{"compound": "CdAlSbTe", "space_group": "R3m, no. 160", "system": "silver substituting for cadmium, 1 in 7", "method": "PBEsol", "remark": "doubtful", "energy of substitution [eV]": 1.03}
{"compound": "Au4Cu", "space_group": "I4/mmm, no. 139", "system": "neutral vacancy on the gold sublattice (next to 8 Au and 4 Cu), 25-atom cell", "method": "HSE12", "average DOS within approximately ±0.4 eV of the Fermi level [states/eV per atom]": 0.210}
{"compound": "MnNi3Ga", "space_group": "C2/c, no. 15", "method": "PET-OMat-S (machine-learned potential)", "shear modulus (VRH average) [GPa]": 68.06, "Young's modulus (Voigt–Reuss–Hill average) [GPa]": 176.2, "Poisson's ratio (Hill)": 0.294, "longitudinal sound velocity v_l (polycrystalline) [km/s]": 5.231, "shear sound speed (polycrystalline) [km/s]": 2.824, "elastic Debye temperature θ_D [K]": 413.4}
{"compound": "ordered BeIn2Si0.5Ge0.5N4", "space_group": "Amm2, no. 38", "method": "HSE06", "hole conductivity effective mass (directional harmonic mean) [m₀]": 0.437, "E_mix (ref. BeIn2SiN4 and BeIn2GeN4, both I-42m) [meV per atom]": 2.869}
{"compound": "BaGe2P2", "space_group": "P42mc", "system": "Sr substituting for Ba (14-fold site), 1 in 8", "method": "r²SCAN+D3(BJ)", "theoretical largest energy gap near the Fermi level [eV]": 0.836, "theoretical energy separation between the highest filled and lowest empty states [eV]": 0.836}
{"compound": "TaW4Mo5", "space_group": "P4/mmm, no. 123", "system": "(101) surface plane, 6.2 Å film", "method": "PET-MAD-S 1.6 (machine-learned potential)", "E_surf [J/m^2]": 3.66}
{"compound": "MgHf2C", "space_group": "R-3m, no. 166", "system": "(11-20) surface plane, 9.8 Å film", "method": "PBEsol", "average DOS within approximately ±0.2 eV of the Fermi level [states/eV per atom]": 0.721}
{"compound": "HgZn6S5Se2", "space_group": "R3m", "system": "neutral Se-on-S antisite (site 2 of 5), 42-atom cell, from the pure elements", "method": "MACE-MPA-0+D3(BJ) (machine-learned potential)", "E_form [eV]": 0.38}
{"compound": "Fe7Co", "space_group": "Fm-3m, no. 225", "method": "MACE-MPA-0 (machine-learned potential)", "C11 [GPa]": 68.95, "C12 [GPa]": 102.7, "C44 [GPa]": 90.46, "highest Γ-point phonon frequency of the simulation cell [cm-1]": 199.7, "mixing enthalpy (reference states: Fe and Co, both in space group Fm-3m) [meV per atom]": 6.785}
{"compound": "CrIrAl2", "space_group": "Fm-3m, no. 225", "system": "(110) surface plane, 8.5 Å film", "method": "PBEsol", "mean NN distance [Å]": 2.554, "film thickness measured between the outermost atomic centers [Å]": 6.646, "minimum atomic pair distance r_min [Å]": 2.502}
{"compound": "TaNbI6Br2", "space_group": "C2", "method": "r²SCAN+D3(BJ)", "electron effective mass [m₀]": 1.54}
{"compound": "Ba3FeNb2O9", "space_group": "P-3m1, no. 164", "method": "r2SCAN", "magnetic moment [μB/atom]": 0.27}
{"compound": "PbGe2F6", "space_group": "C2/m", "system": "(010) surface, 6.9 Å film", "method": "PBEsol", "remark": "doubtful: the cells may differ in a second way, such as a distortion that only some of them made, so their differences needn't come from the stated change", "EA [eV]": 2.38}
{"compound": "Ti4CO", "space_group": "I41md, no. 109", "system": "(110) surface plane, 9.9 Å film", "method": "PBEsol", "theoretical E_gap [eV]": 0.00}
{"compound": "NpCl3", "space_group": "P63/m, no. 176", "system": "(0001) surface plane, 6.3 Å film", "method": "HSE06", "remark": "doubtful", "theoretical E_gap [eV]": 3.12}
{"compound": "Ca2La2Ir", "space_group": "P2/m, no. 10", "system": "rhodium substituting for iridium, 1 in 6", "method": "r2SCAN", "energy of substitution [eV]": 0.22}